We ran r2SCAN meta-GGA on Sc2CuZn5 in Cmcm and found that its mean Bader atomic volume of scandium is 12.3 Å^3, its mean Bader atomic volume of copper is 21.2 Å^3 and its mean Bader atomic volume of zinc is 17.2 Å^3. When Sc2MnGa3 in Fmmm is calculated with r2SCAN meta-GGA, the mean Bader atomic volume of scandium is 11.9 Å^3, the mean Bader atomic volume of manganese is 17.7 Å^3 and the mean Bader atomic volume of gallium is 21.3 Å^3. When Li2SrPbCl6 in R3 is calculated with r2SCAN+rVV10, the mean Bader atomic volume of lithium is 3.6 Å^3, the mean Bader atomic volume of strontium is 19.8 Å^3, the mean Bader atomic volume of lead is 25.0 Å^3 and the mean Bader atomic volume of chlorine is 30.8 Å^3. We ran r2SCAN meta-GGA on Ta2AgAl3 in P6_3/mmc and found that its mean Bader atomic volume of tantalum is 18.6 Å^3, its mean Bader atomic volume of silver is 23.2 Å^3 and its mean Bader atomic volume of aluminum is 10.1 Å^3. When NaIn2PaBr8 in P2/m is calculated with r2SCAN+rVV10, the mean Bader atomic volume of sodium is 10.2 Å^3, the mean Bader atomic volume of indium is 30.6 Å^3, the mean Bader atomic volume of protactinium is 19.1 Å^3 and the mean Bader atomic volume of bromine is 41.5 Å^3. When MoO3 in Pna21 is calculated with r2SCAN meta-GGA, the mean Bader atomic volume of molybdenum is 9.1 Å^3 and the mean Bader atomic volume of oxygen is 14.8 Å^3. When Ir2CuZn in C2/m is calculated with r2SCAN meta-GGA, the mean Bader atomic volume of iridium is 16.4 Å^3, the mean Bader atomic volume of copper is 10.7 Å^3 and the mean Bader atomic volume of zinc is 10.4 Å^3. We ran r2SCAN meta-GGA on Pt2Zn in C2/m and found that its mean Bader atomic volume of platinum is 16.9 Å^3 and its mean Bader atomic volume of zinc is 10.1 Å^3. When Cs4CuO2 in C2/m is calculated with r2SCAN+rVV10, the mean Bader atomic volume of cesium is 58.7 Å^3, the mean Bader atomic volume of copper is 23.4 Å^3 and the mean Bader atomic volume of oxygen is 16.8 Å^3. We ran r2SCAN+rVV10 on C12H17OP in P21 and found that its mean Bader atomic volume of carbon is 10.6 Å^3, its mean Bader atomic volume of hydrogen is 6.6 Å^3, its mean Bader atomic volume of phosphorus is 5.6 Å^3 and its mean Bader atomic volume of oxygen is 19.6 Å^3. We ran r2SCAN meta-GGA on La4Ir4Ge3 in C2/c and found that its mean Bader atomic volume of lanthanum is 21.4 Å^3, its mean Bader atomic volume of iridium is 24.5 Å^3 and its mean Bader atomic volume of germanium is 18.6 Å^3. When AcNiTcO6 in P312 is calculated with r2SCAN+U, the mean Bader atomic volume of nickel is 8.5 Å^3, the mean Bader atomic volume of actinium is 22.5 Å^3, the mean Bader atomic volume of technetium is 8.4 Å^3 and the mean Bader atomic volume of oxygen is 14.0 Å^3.